{"compound": "gas-phase electron-impact dissociative ionization e + ScCl₃(PH₃) → ScCl₂(PH₃)⁺ + Cl + 2e", "method": "B2GP-PLYP-D3(BJ)//ωB97X-D3(BJ)", "remark": "not checked against measurements", "Eth (thermochemical, 0 K) [eV]": 11.57}